GaCrS3 (Pnma) / r²SCAN / band center ε_3p − E_VBM of occupied S states -2.52 eV
HgPuI3 (P-1) / r²SCAN+rVV10 / band center ε_5p − E_VBM of occupied I states -2.32 eV
GeV2I6 (C2/m) / r²SCAN+U+rVV10 / band center ε_5p − E_VBM of occupied I states -2.80 eV
RbMgInBr6 (P-31c) / r²SCAN+rVV10 / band center ε_4p − E_VBM of occupied Br states -1.09 eV